Computed values

Crystal	System	Method	Remark	Smallest-magnitude principal ¹⁷⁵Lu hyperfine value [MHz]	Principal ¹⁷⁵Lu hyperfine value (middle in size) [MHz]	Principal ¹⁷⁵Lu hyperfine value (largest in size) [MHz]
monoclinic HfO<sub>2</sub>	Ta replacing Hf paired with Lu replacing Hf, charge -1, spin 1/2, about C1 symmetry, nucleus: Lu with 7 O at 2.15 to 2.35 Å, part of the defect, 3.3 Å from the atom with the most spin	HSE	the isotropic part lacks core polarization	11.9	12.6	14.3